(311) CaF2-type Al₂Pt surface, 10.7 Å slab / r²SCAN+SOC / E_vac − E_F 4.41 eV
YNiAl3 (space group Pnma), (010) surface, 6.0 Å film / PBEsol / surface energy per unit area 1.66 J m-2
(100) HgAg₂GeSe₄ surface (space group I4̄2m), 14.7 Å slab / HSE06 / theoretical E_gap 1.13 eV
Pt₄Ta (space group C2/m), neutral N interstitial (Nᵢ), 30-atom supercell, Pt-rich conditions / LDA (remark: doubtful: it includes the strain energy of another functional's geometry) / ΔE_f 0.05 eV
AgAuPdLa (space group R3m), neutral Au monovacancy (V_{Au}), 32-atom host supercell / r²SCAN+SOC / D(E) averaged from about 0.4 eV below to about 0.4 eV above E_F 0.408 states/eV per atom
Al₃ZnRu₂ (space group P4/mmm) / PBEsol+DMFT / maximum long-time d-shell magnetic moment in the paramagnetic phase 0.060 Bohr magnetons / maximum instantaneous local moment of a d shell 1.358 Bohr magnetons / m*/m_band 1.069
ZrS (space group P4/nmm) / WC / D(E) averaged from about 0.4 eV below to about 0.4 eV above E_F 0.599 states/eV per atom
AlRu₂Sc₃ (space group P4/mmm) / PBEsol / lowest zone-center optical phonon frequency (negative if imaginary) 110.4 1/cm
KLaO2 (space group P63/mmc), neutral K vacancy, 32-atom cell, from the pure elements / r²SCAN+D4 / ΔE_f 3.79 eV
CoHf₃ (space group Cmcm), neutral Hf monovacancy (V_{Hf}) (15-fold site), 24-atom host supercell / r2SCAN (remark: doubtful: a label or description may not fit the structure that was computed) / average outward displacement of the defect's nearest neighbors -0.013 Å
AgCu3Au4Sn4 (space group C2/m), (010) surface, 19.6 Å film / HSE06 / E_vac − E_F 4.61 eV
Mo₃NbS₄Se₄ (space group P6̄m2), neutral Se monovacancy (V_{Se}) (next to 3 Mo), 36-atom host supercell / MS-PBEl / D(E) averaged from about 0.4 eV below to about 0.4 eV above E_F 0.275 states/eV per atom
Fe5Al3B2 (space group P4/mbm), O substituting for B, 25% O / PBEsol+DMFT / maximum long-time d-shell magnetic moment in the paramagnetic phase 2.149 Bohr magnetons / maximum instantaneous local moment of a d shell 2.526 Bohr magnetons
Nb₅Ba₂O₉ (space group P4/mmm), substitutional Ta impurity at the Nb site (Ta_{Nb}) (5-fold site), 1/10 substitution / PBEsol / D(E) averaged from about 0.4 eV below to about 0.4 eV above E_F 0.206 states/eV per atom
(110) ordered Ta₀.₅Nb₀.₅Mo surface (space group P4/mmm), 4.5 Å slab / rMS-RPBEl (remark: doubtful: it includes the strain energy of another functional's geometry) / surface energy per unit area 2.80 J m-2
InFe₈ (space group C2/m) / PBEsol / mass per unit volume 8.651 g/cm^3 / mean nearest-neighbor separation 2.400 Å / average bond length from In to its 8 closest atoms 2.603 Å